Simulation summary

With HSE06 hybrid DFT, we obtain for BaCaO6ScTa (space group #216) (remark: doubtful: it includes the strain energy of another functional's geometry) an enthalpy of mixing ΔH_mix from the Fm-3m end members Ba2ScTaO6 and Ca2ScTaO6 of 10.25 meV atom⁻¹.